Ni2BrCl3 (space group P1), P1 order with 50% unlike pairs
functional: HSE06
theoretical band gap: 2.38 eV

Cd4S3Se (space group Pmc21)
functional: PBEsol+D3(BJ)
theoretical band gap: 1.04 eV

orthorhombic TiNbAl$_{6}$ (space group Cmme), pressurized to 8 GPa
functional: optPBE-vdW
theoretical band gap: 0.00 eV

IrMo4Al5 (space group P4/mmm)
functional: HSEsol
theoretical band gap: 0.00 eV

trigonal Nb$_{2}$ZrSeTe$_{5}$ (space group P3m1), (0001) in-plane biaxial strain of -2.4%
functional: rev-vdW-DF2
theoretical band gap: 0.00 eV

tetragonal Ag$_{7}$Cu (space group P4/mmm), (110) in-plane biaxial strain of -1%
functional: mBEEF
theoretical band gap: 0.00 eV

triclinic TiAgF$_{6}$ (space group P$\bar{1}$)
functional: r2SCAN
theoretical band gap: 0.61 eV

tetragonal KAg$_{2}$PO$_{4}$ (space group I$\bar{4}$2m)
functional: LC-ωPBE
theoretical band gap: 8.03 eV

Ca3PdGa3Ge2 (space group P-62m)
functional: vdW-DF-cx
theoretical band gap: 0.00 eV

tetragonal LaLiIn$_{5}$ (space group P4/mmm)
functional: WC
theoretical band gap: 0.00 eV

Mg4IrPdIn2 (space group P-6m2)
functional: r2SCAN
theoretical band gap: 0.00 eV

monoclinic NbFe$_{2}$Pd$_{8}$ (space group C2/m)
functional: HSE06
theoretical band gap: 0.00 eV